First-principles data

crystal & symmetry & case & method & E_strained − E_unstrained [meV per atom] & mean in-plane normal stress in the tension-positive convention [GPa] \\
\hline
Sc₄InN₅ & Immm & +0.8% biaxial strain in the (010) plane & GGA-PBE & 1.529 & 2.896 \\